{"formula": "Sr3Ga2P4", "sg": "Pnnm", "xc": "r2SCAN with spin–orbit coupling", "remark": "The undoped crystal's own electrons and holes change the coefficient by 10 μV/K or more up to 10¹⁹ per cm³ at 900 K, and the second set's often at heavier doping and lower temperature too. Those values hang on the gap, and on giving electrons and holes the same relaxation time. r2SCAN usually makes a gap too narrow. HSE06 gives these bands a gap of 1.20 eV", "undoped Seebeck coefficient (a, 600 K) [μV/K]": -531, "undoped Seebeck coefficient (a, 900 K) [μV/K]": -322, "undoped Seebeck coefficient (b, 600 K) [μV/K]": 356, "undoped Seebeck coefficient (b, 900 K) [μV/K]": 214, "undoped Seebeck coefficient (c, 600 K) [μV/K]": -203, "undoped Seebeck coefficient (c, 900 K) [μV/K]": -181}
{"formula": "Li8CoO6", "sg": "P63cm", "xc": "r2SCAN+U", "nearest neighbours (Co–O) [Å]": 1.78, "nearest neighbours (Li–O) [Å]": 1.94}
{"formula": "ScFeSi", "sg": "Pnma", "xc": "r2SCAN", "rms displacement along one axis at 298 K (Sc) [Å]": 0.072, "rms displacement along one axis at 298 K (Fe) [Å]": 0.073, "rms displacement along one axis at 298 K (Si) [Å]": 0.074}
{"formula": "B2 ZrCo", "sg": "No. 221", "xc": "r2SCAN", "mean phonon frequency (Zr) [cm-1]": 163, "mean phonon frequency (Co) [cm-1]": 161}
{"formula": "chalcopyrite-ordered InGaAs2", "xc": "r2SCAN", "band edge's slope at 300 K (valence edge at a fixed lattice) [meV/K]": 0.13, "band edge's zero point shift (valence edge at a fixed lattice) [meV]": 17, "band edge's shift at 300 K (valence edge at a fixed lattice) [meV]": 45}
{"formula": "PtSnS4", "sg": "No. 12", "xc": "r2SCAN+rVV10", "rms displacement at 298 K (S, a) [Å]": 0.093, "rms displacement at 298 K (S, b) [Å]": 0.081, "rms displacement at 298 K (S, c) [Å]": 0.082}
{"formula": "CaAl2Si2O8", "sg": "P21", "xc": "r2SCAN", "largest longitudinal e [C/m²]": 0.24, "largest longitudinal d [pC/N]": 3.3, "largest shear d [pC/N]": 6.2, "size of hydrostatic d [pC/N]": 0.8, "largest longitudinal g [mV m/N]": 52.4, "largest thickness coupling k2 [%]": 0.6}
{"formula": "In5As3S3", "sg": "No. 25", "case": "evaluated at temperature T = 300 K", "xc": "r2SCAN+rVV10", "lattice thermal conductivity [W/(m K)]": 4.2, "isotopically pure lattice thermal conductivity [W/(m K)]": 4.2, "lattice thermal conductivity in 100 nm grains [W/(m K)]": 2.4, "lattice thermal diffusivity [mm²/s]": 3.0, "isochoric heat capacity [MJ/(m³ K)]": 1.38, "heat capacity weighted anharmonic linewidth percent of frequency": 1.8}
{"formula": "Sb2O5", "sg": "No. 15", "xc": "r2SCAN", "strongest infrared line [cm-1]": 774, "strongest infrared line's intensity [km/mol]": 888, "total infrared intensity [km/mol]": 5711, "highest polar longitudinal frequency [cm-1]": 907}
{"formula": "RbNdO2", "sg": "No. 166", "case": "evaluated at temperature T = 300 K", "xc": "r2SCAN", "median speed (heat carriers along the worst direction) [km/s]": 1.5, "median lifetime (heat carriers along the worst direction) [ps]": 10}
{"formula": "K3BP2", "sg": "C2/c", "case": "holes", "xc": "HSE06 with spin–orbit coupling", "highest power factor over relaxation time (300 K) [×10¹⁰ W/(m K² s)]": 10, "highest power factor over relaxation time (600 K) [×10¹⁰ W/(m K² s)]": 22, "highest power factor over relaxation time (900 K) [×10¹⁰ W/(m K² s)]": 28}
{"formula": "Sr2AlNbO6", "sg": "Fm-3m", "xc": "r2SCAN", "remark": "without LO-TO splitting", "top optical phonon [cm-1]": 848}